First-principles data

Task: estimate the DFT (LDA) result for the (11-20) surface of Au3Sb2 [R-3m] (4.0 Å film).
Answer: theoretical band gap 0.00 eV

Q: What does r²SCAN+rVV10 give for the Ru$_2$SrGeAs(1 0 0) surface [No. 107] (thickness t = 4.2 Å)?
A: The density of states within about 0.2 eV of the Fermi level is 0.975 states/eV per atom.

Task: estimate the BEEF-vdW result for a Ni dopant on an Au site (next to 7 In and 1 Sb) in In$_4$Au$_3$Sb$_2$ [No. 156] (1/12 substitution).
Answer: density of states within about 0.4 eV of the Fermi level 0.366 states/eV per atom

Q: What does DFT-PBEsol give for the Fe$_4$Mn$_3$(0 0 1) surface [No. 139] (thickness t = 9.8 Å)?
A: The surface energy is 2.91 J/m².

Task: estimate the r²SCAN+D3(BJ) result for an atomically thin sheet of AlInSe$_3$ [No. 160] (thickness 1 layer) (remark: doubtful).
Answer: electron affinity 4.97 eV

Task: estimate the DFT-r2SCAN result for a film with its surfaces parallel to the (001) planes of Ni$_2$Pt (roughly 11 Å in thickness, outermost Ni sites occupied by Cu).
Answer: density of states within about 0.2 eV of the Fermi level 0.985 states/eV per atom, spin polarisation near the Fermi level -76.71 % and largest spin moment on one atom 0.922 μB

Q: What does DFT-r2SCAN give for WNb$_5$C$_3$N$_3$ [No. 156]?
A: The density of states within about 0.4 eV of the Fermi level is 0.361 states/eV per atom.

Task: estimate the MACE-MPA-0 (machine-learned potential) result for a neutral Cu interstitial in K4CdBr6 [R-3c] (44-atom cell, from the pure elements).
Answer: formation energy 1.48 eV

Q: What does r²SCAN+D3(BJ) give for BiI$_2$Br [No. 1]?
A: The theoretical band gap is 2.76 eV.

Task: estimate the DFT-PBEsol result for TiTe$_4$ [No. 124].
Answer: theoretical band gap 0.00 eV

Task: estimate the DFT-r2SCAN result for CeCu2In [Fm-3m].
Answer: net magnetic moment 0.11 μB per atom

Q: What does DFT-r2SCAN give for the La$_2$OSe$_2$(1 1 0) surface [No. 36] (thickness t = 8.0 Å)?
A: The surface energy is 0.80 J/m².

Task: estimate the PET-OMat-S (machine-learned potential) result for Ga$_2$Pd$_6$Sc [No. 12] (remark: without LO-TO splitting).
Answer: highest zone-center phonon frequency 244 cm⁻¹

Q: What does DFT-r2SCAN give for the (010) surface of MnFe2Co2 [Fmmm] (7.9 Å film)?
A: The surface energy is 2.13 J/m².

Q: What does HISS give for the (110) surface of CrCu8 [I4/mmm] (10.8 Å film)?
A: The work function is 4.30 eV.

Q: What does SCAN+rVV10 give for a sheet of Pt4S2Se3Te3 (remark: doubtful)?
A: The ionization potential is 4.37 eV.

Q: What does PBEsol+DMFT give for the PdCo$_5$(1 1 0) surface [No. 123] (thickness t = 3.6 Å)?
A: The largest lasting moment of a d shell in the paramagnet is 1.429 μB, the largest instantaneous moment of a d shell is 1.820 μB and the mass enhancement of the quasiparticles is 4.185.

Q: What does DFT-PBEsol give for a P atom occupying a Se lattice site (next to 2 Ge, 3 Li and 1 Zr) in Li2GeZrSe4 [P2/m] (x_P = 12.5%)?
A: The density of states within about 0.4 eV of the Fermi level is 0.229 states/eV per atom.

Q: What does DFT-r2SCAN give for Cu$_2$PtPd$_2$ [No. 6] (remark: doubtful: it includes the strain energy of another functional's geometry)?
A: The energy of mixing from Pt3Cu2 and Pd3Cu2 in the R-3m structure is -7.362 meV/atom.

Task: estimate the r²SCAN+SOC result for a Ge dopant on a Sn site in SnZnBa$_2$ [No. 11] (1/8 substitution) (remark: doubtful: it includes the strain energy of another functional's geometry).
Answer: substitution energy 0.35 eV

Q: What does r²SCAN+rVV10 give for tritin tetroxide [No. 14]?
A: The hole mass (harmonic mean over directions) is 2.408 m_e.

Q: What does DFT-r2SCAN give for Br substituting for O (site 1 of 3) in Mg3V2O8 [Cmce] (1 in 16)?
A: The net spin moment of the cell is 1 μB and the largest spin moment on one atom is 0.747 μB.

Q: What does mBEEF give for the neutral Ba vacancy in AgBaO$_2$ [No. 123] (32-atom simulation cell)?
A: The density of states within about 0.4 eV of the Fermi level is 0.335 states/eV per atom.

Q: What does DFT-r2SCAN give for a Cr dopant on a Zn site in zinc gallate [No. 141] (1/4 substitution)?
A: The net spin moment of the cell is 3.959 μB.